First-principles data

## monoclinic (P21/c) HfO2 with In on 3.12% of the cation sites and Ta on 3.12% of the cation sites, stress-free, one quasi-random Hf30InTaO64 cell
r2SCAN+rVV10 results
density: 10.120 g/cm³
effective polar phonon frequency: 344 cm-1